Calculated properties

- single Al atom adsorbed on Au(111): r2SCAN+rVV10 (remark: this method missed its lab check on barriers) lowest hopping diffusion barrier 0.086 eV, activation barrier for atomic exchange between the adatom and the surface layer 0.198 eV
- a single W adatom on Mo(110) under 1.5% of biaxial compression: RPBE (remark: not checked against measurements) lowest hopping diffusion barrier 0.671 eV
- a single Cu adatom on Cu(111) with Ge in a quarter of its top layer: RPBE (remark: not checked against measurements; the added element's arrangement is assumed) lowest hopping diffusion barrier 0.103 eV
- a single Cu adatom on Co(0001) with Mn in a quarter of its top layer: RPBE (remark: not checked against measurements; the added element's arrangement is assumed) lowest hopping diffusion barrier 0.336 eV
- individual ruthenium atom adsorbed on the (110) surface of tantalum under an equibiaxial compressive strain of 1.5%: PBEsol (remark: not checked against measurements) lowest hopping diffusion barrier 0.628 eV
- a single Cu adatom on W(110) with Ga in a quarter of its top layer: PBEsol (remark: not checked against measurements; the added element's arrangement is assumed) lowest hopping diffusion barrier 0.564 eV, activation barrier for atomic exchange between the adatom and the surface layer 0.818 eV
- a single O adatom on Ag(111): r2SCAN+rVV10 (remark: this method missed its lab check on barriers) lowest hopping diffusion barrier 0.330 eV
- single Co atom adsorbed on Rh(100): RPBE (remark: the same calculation in r2SCAN+rVV10 missed its lab check on barriers) lowest hopping diffusion barrier 0.759 eV, activation barrier for atomic exchange between the adatom and the surface layer 1.074 eV